Calculations on an ultrathin sheet of CdCl2 (cadmium dichloride) with DFT-PBE yield a calculated band-gap energy of 3.89 eV.